Computed values

| crystal | symmetry | theory | calculated band gap [eV] |
|---|---|---|---|
| HgY₃Se₂ | P-3m1 | r²SCAN+rVV10 | 0.00 |
| Ni₂Te₄Br | R-3m | r²SCAN+rVV10 | 0.00 |
| PdHg₇Ag₁₆Ge₈O₃₂ | P1 | HSE06 | 1.28 |
| Lu3BiSe2 | P-3m1 | HSE06 with spin-orbit coupling | 0.00 |
| CdMg₄Te₅ | I-4 | HSE06 | 2.95 |
| RbCdGeAs2 | P-1 | an optimally tuned hybrid with spin-orbit coupling | 1.43 |
| Ba2YAg5S6 | C2/m | HSE06 | 2.20 |
| Ni₁₂Mn₃As | Im-3m | r2SCAN | 0.00 |
| BaIn2Te4 | I422 | r²SCAN+rVV10 | 1.17 |
| NbSn₇Zn₈Cu₁₆S₃₂ | Cm | r²SCANh | 1.00 |
| Ga₃ZnON₃ | P1 | HSE06 | 2.65 |
| Ti₇GaO₁₆ | Immm | r²SCANh | 0.00 |